Calculated properties

## Nb4Ru in C2/m, (111) face
r2SCAN results
E_surf: 2.40 J/m^2

## CuGe3La2Ni4 in P-4m2, (113) face, no spin
r2SCAN results
E_surf: 1.34 J/m^2

## Ga3Tb2Zn2 in Cmcm, (170) face
r2SCAN results
E_surf: 1.24 J/m^2

## AlCuMg2Se4 in I-42m, (110) face
r2SCAN+rVV10 results
E_surf: 0.63 J/m^2

## AuSbTi6 in Pm-3, (201) face
r2SCAN results
E_surf: 1.92 J/m^2

## As2Cs2Pt in Cmcm, (010) face
r2SCAN results
E_surf: 0.18 J/m^2

## YPd2Sn in Fm-3m, (331) surface
PBEsol results
E_surf: 1.28 J/m^2

## Ca7GeO48Ru16 in P31m, (0001) face
r2SCAN results
remark: may be polar
E_surf: 0.85 J/m^2